Simulation summary

r2SCAN+rVV10 shifted to the HSE06 gap predicts that ordered CsMg₀.₅Cd₀.₅Bi [P4̄m2] has a calculated absorption onset relative to the band gap of 0.13 eV, an optical absorption edge at 10 μm⁻¹ (direct transitions only) of 1.83 eV, a direct absorption coefficient at 589 nm of 19 per μm and a maximum theoretical PV efficiency for a 0.5-micrometer-thick absorber (direct absorption only) of 9.5 %.
DFT-r2SCAN gives Co3Ni [P4/mmm] a CIELAB lightness L* of 83, a CIE 1976 a* coordinate of 3, a yellowness (b*) of 1 and a CIE 1976 a,b chroma of 3.
r2SCAN+U shifted to the HSE06 gap predicts that Ba1 O12 Ti6 [P1̄] has a calculated absorption onset relative to the band gap of 0.11 eV, an optical absorption edge at 10 μm⁻¹ (direct transitions only) of 1.61 eV and a maximum theoretical PV efficiency for a 0.5-micrometer-thick absorber (direct absorption only) of 29.0 %.
DFT-r2SCAN gives Ba1 Sn4 [I4/mmm] an enthalpy of formation of -0.3 eV per atom.
r2SCAN+U+rVV10 gives Cl6 Cs2 Li1 Mo1 [R3̄m] an occupation n_5p per Cs atom of 6.0, an occupied Cs 5p band center relative to the valence band maximum of -6.50 eV, an occupation n_4d per Mo atom of 4.5, an occupied Mo 4d band center relative to the valence band maximum of -2.52 eV, an occupation n_3p per Cl atom of 5.6 and an occupied Cl 3p band center relative to the valence band maximum of -2.09 eV.
DFT-r2SCAN predicts that Ni6 Si1 Zr2 [C2/m] has a resistivity × MFP, worst axis of 17.5 ×10⁻¹⁶ Ω m².
r2SCAN+rVV10 gives Ga1 O1 S1 Tl1 [Pca2₁] a zz component of the O electric-field-gradient tensor in its principal axis system of -9.72 ×10²¹ V/m², an EFG asymmetry parameter η at the O site of 0.13, an absolute value of eQV_zz/h at the oxygen nucleus of 6.02 MHz, a highest zero-field quadrupole resonance frequency of the O nuclei of 1.80 MHz, a zz component of the S electric-field-gradient tensor in its principal axis system of 9.67 ×10²¹ V/m² and an EFG asymmetry parameter η at the S site of 0.22.
DFT-r2SCAN gives CaSc2 [P4/nmm] an optical dielectric constant (real part, 633 nm) of -7.8 and an imaginary relative permittivity (2nk) at 633 nm of 12.
r2SCAN+rVV10 predicts that ordered PtTe₀.₅Se₀.₅ [R3m] has a DOS(E_F) of 0.48 per eV per atom.
DFT-r2SCAN gives Na2PmYF8 [I-4m2] a cell volume per atom of 14 Å3/atom.
DFT-r2SCAN predicts that Fe1 Ga1 Mn1 [P6₃/mmc] has a shortest Fe–Ga distance of 2.44 Å and a closest Mn–Mn contact distance of 2.59 Å.
DFT-r2SCAN predicts that Au3 Cu1 Hf2 [P4mm] (remark: elastically unstable) has a crystal density of 15.9 g/cm^3.
DFT-r2SCAN gives Y2NiZn5 [Cmcm] a mean Bader basin volume V_Bader of Y of 16.2 Å^3, a mean Bader basin volume V_Bader of Ni of 21.8 Å^3 and a mean Bader basin volume V_Bader of Zn of 17.8 Å^3.
DFT-r2SCAN gives Dy3Ga5 [Pnma] an avg. Bader charge (Dy) of 1.44 e and an avg. Bader charge (Ga) of -0.86 e.
DFT-r2SCAN gives Co3 Ga2 La1 [P6/mmm] a zz component of the La electric-field-gradient tensor in its principal axis system of 7.06 ×10²¹ V/m², an EFG asymmetry parameter η at the La site of 0.00, an absolute value of eQV_zz/h at the lanthanum nucleus of 35.2 MHz, a highest zero-field quadrupole resonance frequency of the La nuclei of 7.54 MHz, a zz component of the Co electric-field-gradient tensor in its principal axis system of 4.84 ×10²¹ V/m² and an EFG asymmetry parameter η at the Co site of 0.95.
r2SCAN+rVV10 predicts that C₆H₁₂Cl₂MnN₄O₂ [P2₁/c] has an occupation n_2p per N atom of 3.6, an occupied N 2p band center relative to the valence band maximum of -6.47 eV, an occupation n_1s per H atom of 0.5, an occupied H 1s band center relative to the valence band maximum of -8.35 eV, an occupation n_3p per Cl atom of 5.7 and an occupied Cl 3p band center relative to the valence band maximum of -3.17 eV.
DFT-r2SCAN gives Pb3PoO4Br2 [Amm2] an effective mass of electrons of 0.39 m₀.
DFT-r2SCAN gives L12 Cu₃Al [Pm3̄m] a C11 of 167 GPa, a C12 of 144 GPa and a C44 of 101 GPa.
DFT-r2SCAN gives Co4 Ti3 Zn1 [R3̄m] (remark: metallic, and in good metals electrons carry most of the heat) a Pugh's ratio B/G of 1.80, a longitudinal elastic wave velocity (v_l) of 6.32 km/s, a S-wave velocity V_S of 3.57 km/s, an average acoustic velocity of 3.97 km/s, a θ_Debye of 507 K and a κ_ph,min of 1.4 W/m·K.
r2SCAN+rVV10 predicts that Co1 Pt2 Te6 [C2/m] has an average imaginary part of the interband relative permittivity (800–2500 nm) of 17.
r2SCAN with spin–orbit coupling predicts that Ag1 As1 Cs1 Na1 [P2₁/m] has a spin-splitting energy ΔE (VB) of 0.00 meV, a coefficient α of the SOC-induced valence-band spin splitting of 0.00 eV Å, a conduction-band spin splitting of 0.00 meV and a spin-splitting coefficient α for conduction electrons of 0.00 eV Å.
DFT-r2SCAN gives In1 Pd2 Y2 [C2/c] an avg. Bader charge (Y) of 1.64 e, an avg. Bader charge (Pd) of -1.34 e and an avg. Bader charge (In) of -0.60 e.
DFT-r2SCAN predicts that Sb1 Zn1 Zr4 [P4/mcc] has an enthalpy of formation of -0.4 eV per atom.
DFT-r2SCAN gives Ba2 Ca1 O6 Pd3 [Fmmm] an effective mass of electrons of 3.10 m₀.
DFT-r2SCAN gives H1 S1 Tl1 [Cmcm] an enthalpy of formation of -0.3 eV per atom.
r2SCAN+rVV10 predicts that Bi1 Ti1 V1 [I4/mmm] has a plasma frequency of 2.99 eV, a r.m.s. Fermi speed of 3.40 ×10⁵ m/s, a product of electrical resistivity ρ and carrier mean free path λ of 21.1 ×10⁻¹⁶ Ω m², a lowest plasma frequency ω_p of 0.85 eV, a ħω_p (max) of 3.61 eV and a figure of merit ρλ along the optimal transport axis of 14.5 ×10⁻¹⁶ Ω m².
DFT-r2SCAN predicts that AgAu4 [Immm] has a DOS(E_F) of 0.25 per eV per atom.
DFT-r2SCAN predicts that La2Pt3AlSi4 [P-4m2] has an occupation n_5d per La atom of 2.3, a normalized first moment of the occupied La 5d projected density of states about E_F of -2.94 eV, an occupation n_4f per La atom of 0.2, a normalized first moment of the occupied La 4f projected density of states about E_F of -2.11 eV, an occupation n_5d per Pt atom of 8.9 and a normalized first moment of the occupied Pt 5d projected density of states about E_F of -4.33 eV.
r2SCAN+rVV10 predicts that S4 Sn2 Sr1 [Pnma] has a density-of-states mass of conduction electrons of 1.9 m₀, an effective density of states at the conduction band edge at room temperature of 6.4e+19 cm⁻³, a gap to the next-higher conduction band of 0.00 eV, a hole effective mass m_h* of 1.8 m₀, a valence band DOS mass of 2.8 m₀ and an effective density of states in the valence band at room temperature of 1.2e+20 cm⁻³.
DFT-r2SCAN predicts that Bi1 Cu1 Ni1 S3 [P2₁2₁2₁] has an absolute value of eQV_zz/h at the copper nucleus of 11.3 MHz, a highest zero-field quadrupole resonance frequency of the Cu nuclei of 5.68 MHz, a zz component of the Ni electric-field-gradient tensor in its principal axis system of -7.60 ×10²¹ V/m², an EFG asymmetry parameter η at the Ni site of 0.34, an absolute value of eQV_zz/h at the nickel nucleus of 29.8 MHz and a highest zero-field quadrupole resonance frequency of the Ni nuclei of 15.2 MHz.
r2SCAN+rVV10 predicts that C₁₂H₂AgCl₂N₄ [P2/c] has an enthalpy of formation of 0.3 eV per atom.
DFT-r2SCAN gives Ir1 Mg2 Ru1 Sn4 [Amm2] an occupation n_4d per Ru atom of 7.8, a normalized first moment of the occupied Ru 4d projected density of states about E_F of -2.03 eV, an occupation n_5d per Ir atom of 8.3, a normalized first moment of the occupied Ir 5d projected density of states about E_F of -2.80 eV, an occupation n_5s per Sn atom of 1.4 and a normalized first moment of the occupied Sn 5s projected density of states about E_F of -7.75 eV.